First-principles data

Within harmonic transition-state theory on RPBE//rev-vdW-DF2, cyclo[C(CHCH2)CHCHCHCH]* → cyclo[C(CHCH)CHCHCHCH]* + H* on Rh(111) is found to have a log10 k_fwd (s⁻¹) at 200 °C of 7.4, a log10 k_fwd (s⁻¹) at 300 °C of 8.4, a log10 k_fwd (s⁻¹) at 400 °C of 9.1 and a log10 of the backward rate constant in site⁻¹ s⁻¹ at 300 °C and unit coverages of 8.2.
Within harmonic transition-state theory on r2SCAN+rVV10//rev-vdW-DF2, CHCHCH* → C2H2* + CH* over the Si-terminated (011) facet of PtSi (b < a < c) (remark: the same calculation in rev-vdW-DF2 missed its lab check on barriers; the surface itself rearranges) is found to have a log10 k_fwd (s⁻¹) at 200 °C of -13.9, a log10 k_fwd (s⁻¹) at 300 °C of -9.2, a log10 k_fwd (s⁻¹) at 400 °C of -5.8 and a log10 of the backward rate constant in site⁻¹ s⁻¹ at 300 °C and unit coverages of 1.6.